Simulation summary

| compound | space group | method | result |
|---|---|---|---|
| MoGe | P213 | DFT-r2SCAN | main component Vzz of the EFG tensor at Mo -2.09 ×10²¹ V/m²; η of the EFG at Mo 0.00; magnitude of CQ(Mo) 1.11 MHz; highest ν_NQR(Mo) 0.334 MHz; main component Vzz of the EFG tensor at Ge -8.04 ×10²¹ V/m²; η of the EFG at Ge 0.00 |
| triclinic Ba(OH)Cl·4H₂O | P1̄, triclinic | r2SCAN+rVV10 | main component Vzz of the EFG tensor at Ba 6.08 ×10²¹ V/m²; η of the EFG at Ba 0.46; magnitude of CQ(Ba) 34.7 MHz; highest ν_NQR(Ba) 18.0 MHz; main component Vzz of the EFG tensor at Cl 0.80 ×10²¹ V/m²; η of the EFG at Cl 0.44 |